Simulation summary

With PBE, we obtain for Sr2RuO2S2 (Imm2, #44) an a-axis lattice constant of 3.872 Å, a b of 4.618 Å, a lattice constant c of 14.52 Å, a D_calc of 4.765 g/cm^3 and a mean NN distance of 2.316 Å.